Calculated properties

[PBEsol + harmonic transition-state theory on rescaled r2SCAN geometries and vibrations] tungsten carbide (P-6m2), migration of the P interstitial, at rest P takes a site of C and pushes that atom out, in the fastest direction, within the (001) plane, under 1 bar of P2, as if the solution stayed dilute and no compound formed (remark: not checked against measurements; the small cell strains the interstitial, raising its energy; the small cell strains the saddle, raising its energy; the barrier within one plane is at rougher settings; one saddle of the network is mostly a move of host atoms, with an assumed prefactor; one hop wasn't confirmed by a DFT saddle, so a barrier may be higher): log₁₀ of the permeability Φ (atoms m⁻¹ s⁻¹) at 100 °C = -71.4, log₁₀ of the permeability Φ (atoms m⁻¹ s⁻¹) at 400 °C = -32.0, log₁₀ of the permeability Φ (atoms m⁻¹ s⁻¹) at 800 °C = -13.6